Calculated properties

Formula & System & Functional & Remark & Result \\
\hline
amorphous In-Ga-Zn-O (In:Ga:Zn = 1:2:1) & Ga atom (bonded to 4 O; 3.69 Å from the defect) at an O vacancy holding one H (charge -1; as H on metal; the missing O was bonded to 3 In and 1 Ga; nearest metals Ga at 2.3 Å, In at 2.3 Å, In at 2.4 Å, In at 2.5 Å and Zn at 3.1 Å) & r2SCAN meta-GGA & such values missed their lab check; a learned potential made the glass; it may ionize in a larger cell; metals trap two of the electrons, and in HSE06 such forms are almost never as stable as charge +1; includes a lasting rearrangement of the glass & quadrupole interaction constant C_Q of the ⁷¹Ga nucleus 16.1 MHz; η (EFG) 0.22 \\
melt-quenched amorphous InGaZnO₄ (quench rate 270 K/ps) & Ga atom (bonded to 5 O; 3.68 Å from the defect) at an O vacancy holding two H (charge 0; as two H on metals; the missing O was bonded to 3 Zn; nearest metals Zn at 1.6 Å, Zn at 2.1 Å, Zn at 2.3 Å, Zn at 3.1 Å and In at 3.7 Å) & HSE06 on r²SCAN geometries & such values missed their lab check; a learned potential made the glass & quadrupole interaction constant C_Q of the ⁷¹Ga nucleus 25.9 MHz \\
amorphous In-Ga-Zn oxide (In:Ga:Zn = 4:1:1) & Ga atom (bonded to 4 O; 2.48 Å from the defect) at interstitial H (charge -1; as a hydroxyl; nearest metals Ga at 2.5 Å, Zn at 2.7 Å, In at 2.7 Å, Zn at 3.1 Å and In at 3.2 Å) & r2SCAN meta-GGA & such values missed their lab check; a learned potential made the glass; it may ionize in a larger cell; metals trap two of the electrons, and in HSE06 such forms are almost never as stable as charge +1 & quadrupole interaction constant C_Q of the ⁷¹Ga nucleus 21.7 MHz; η (EFG) 0.68 \\
amorphous ternary oxide containing gallium and zinc in a mole ratio of 2 to 1 & Ga atom (bonded to 4 O; 3.37 Å from the defect) at an O vacancy holding one H (charge +1; as H on metal; the missing O was bonded to 3 Ga; nearest metals Ga at 1.9 Å, Ga at 2.4 Å, Ga at 2.6 Å, Ga at 3.0 Å and Zn at 3.3 Å) & HSE06 on r²SCAN geometries & such values missed their lab check; a learned potential made the glass; includes a lasting rearrangement of the glass & quadrupole interaction constant C_Q of the ⁷¹Ga nucleus 22.3 MHz \\
amorphous ternary oxide containing indium and gallium in a mole ratio of 1 to 1 & Ga atom (bonded to 4 O at 1.82 to 1.95 Å), defect-free quenched configuration #1 & HSE06 on r²SCAN geometries & such values missed their lab check; a learned potential made the glass & quadrupole interaction constant C_Q of the ⁷¹Ga nucleus -26.1 MHz \\
amorphous In-Ga-Zn-O (In:Ga:Zn = 2:1:1) & Ga atom (bonded to 5 O at 1.88 to 2.12 Å), defect-free quenched configuration #1 & LAK on r²SCAN geometries & such values missed their lab check; a learned potential made the glass & quadrupole interaction constant C_Q of the ⁷¹Ga nucleus -26.8 MHz \\
amorphous Ga₂O₃ & Ga atom (bonded to 5 O at 1.85 to 2.02 Å) (the 2nd highest in coupling of 3 such), defect-free quenched configuration #2 & r2SCAN meta-GGA & such values missed their lab check; a learned potential made the glass & quadrupole interaction constant C_Q of the ⁷¹Ga nucleus -12.5 MHz; η (EFG) 0.52 \\
amorphous ternary oxide containing indium and gallium in a mole ratio of 1 to 5 & Ga atom (bonded to 5 O; 3.88 Å from the defect) at an O vacancy holding one H (charge +1; as H on metal; the missing O was bonded to 3 Ga; nearest metals Ga at 2.0 Å, Ga at 2.2 Å, Ga at 2.7 Å, Ga at 3.0 Å and Ga at 3.3 Å) & LAK on r²SCAN geometries & such values missed their lab check; a learned potential made the glass; includes a lasting rearrangement of the glass & quadrupole interaction constant C_Q of the ⁷¹Ga nucleus 17.7 MHz \\